With PBEsol, we obtain for a (110) slab of ZnIrCrTi (F4̄3m, No. 216) (d_slab = 6.4 Å) a surface energy of 2.41 J/m².
Calculations on a (010) slab of Ni₂Ta₂GeSi (Pmc2₁, No. 26) (d_slab = 14.1 Å) with BEEF-vdW (remark: doubtful: it includes the strain energy of another functional's geometry) yield a surface energy of 2.35 J/m².
Calculations on a (001) slab of Fe₂GeO₅ (Cmcm, No. 63) (d_slab = 14.2 Å) with rigid-ion Morse (force field) yield a surface energy of 2.31 J/m².
Calculations on a (101̄0) slab of In₂CuNi₂ (P3̄m1, No. 164) (d_slab = 3.6 Å) with SevenNet-0 (machine-learned potential) yield a surface energy of 1.34 J/m².